compound  space group  system  theory  result
Ca2PtO4  Pbam  F substituting for O (next to 2 Pt), 1 in 16  LDA  total magnetization of the cell 0.999 Bohr magnetons; maximum local spin moment 0.520 Bohr magnetons
(001) CaMgGe surface  No. 62  film thickness 8.3 Å  PET-OMat-S+D3(BJ) (machine-learned potential)  surface energy γ 1.1 J/m2